Computed values

formula & symmetry & system & theory & remark & result & measured \\
\hline
ZrTi3Si8 & C222 & +1% uniaxial strain parallel to [100] & PET-OMat-S (machine-learned potential) & - & energy relative to the unstrained cell 1.039 meV/atom; uniaxial stress, positive in tension 2.213 GPa & - \\
FeNiB2 & Amm2 & -0.5% (001) biaxial strain & DFT (PBEsol) & - & lattice constant a 2.976 Å; lattice constant b 2.840 Å; lattice constant c 7.299 Å; density 7.329 g/cm³; mean distance to the nearest neighbour 1.953 Å; shortest distance from Fe to its first shell of neighbours 2.097 Å & - \\
NaBaZrBiO6 & F-43m & +1% (001) biaxial strain & HSE06@PBE & - & theoretical band gap 3.0 eV & - \\
Ni2Cu3 & C2/m & -0.75% (100) biaxial strain & LDA (VWN) & doubtful & density of states within about 0.2 eV of the Fermi level 0.714 states/eV per atom & - \\
wurtzite ZnS & - & +2% (0001) biaxial strain & DFT (PBE) & - & lowest optical phonon at the zone centre (negative if imaginary) 68.16 cm⁻¹; mean electronic relative permittivity 5.941 & unstrained ZnS (cubic, F-43m): electronic permittivity = 5.1 (298 K) \\
TiRuO4 & P-421m & +1% (100) biaxial strain, out-of-plane dimension fixed & r2SCAN meta-GGA & - & mean distance to the nearest neighbour 1.941 Å; shortest distance from Ru to its first shell of neighbours 1.946 Å; longest distance from Ru to its first shell of neighbours 2.035 Å & - \\
Zr2Ti4NbN7 & R-3m & - & rSCAN & - & density of states within about 0.4 eV of the Fermi level 0.393 states/eV per atom & - \\
InAl3Sb4 & P-4m2 & constrained to the GaAl3Sb4 lattice & PET-MAD-S 1.6 (machine-learned potential) & - & bulk modulus 58 GPa & - \\